First-principles data

[r2SCAN's bands fitted to HSE06's (with spin-orbit coupling)] P4Se3 [R3m], temperature: 600, bands: hse06, doping: 21: band gap Eg used in the calculation (HSE06 including spin–orbit interaction, overlap counted as negative) = 2.35 eV
[r2SCAN's bands fitted to HSE06's (with spin-orbit coupling)] CdSrO2 [I4_1/amd, No. 141]: band gap Eg used in the calculation (HSE06 including spin–orbit interaction, overlap counted as negative) = 2.69 eV
[r2SCAN's bands fitted to HSE06's (with spin-orbit coupling)] PtGeTe [Pca2_1, No. 29]: band gap Eg used in the calculation (HSE06 including spin–orbit interaction, overlap counted as negative) = 0.32 eV
[r2SCAN's bands fitted to HSE06's (with spin-orbit coupling)] CuBiTeSe [R3m, No. 160], temperature: 300, bands: hse06, doping: 20: band gap Eg used in the calculation (HSE06 including spin–orbit interaction, overlap counted as negative) = 0.03 eV
[r2SCAN's bands fitted to HSE06's (with spin-orbit coupling)] Na2InGaGe4 [Cc], temperature: 600, bands: hse06, doping: 19: band gap Eg used in the calculation (HSE06 including spin–orbit interaction, overlap counted as negative) = 0.75 eV
[r2SCAN's bands fitted to HSE06's (with spin-orbit coupling)] Cu3TaTe4 [P-43m], temperature: 900, bands: hse06, doping: 19: band gap Eg used in the calculation (HSE06 including spin–orbit interaction, overlap counted as negative) = 1.65 eV
[r2SCAN's bands fitted to HSE06's (with spin-orbit coupling)] Na3P [P2_13, No. 198], temperature: 600, bands: hse06, doping: 21: band gap Eg used in the calculation (HSE06 including spin–orbit interaction, overlap counted as negative) = 1.27 eV
[r2SCAN's bands fitted to HSE06's (with spin-orbit coupling)] HfTeS [C2/m, No. 12]: band gap Eg used in the calculation (HSE06 including spin–orbit interaction, overlap counted as negative) = 0.42 eV
[r2SCAN's bands fitted to HSE06's (with spin-orbit coupling)] alpha-MoSi2 [I4/mmm, No. 139]: band gap Eg used in the calculation (HSE06 including spin–orbit interaction, overlap counted as negative) = -0.96 eV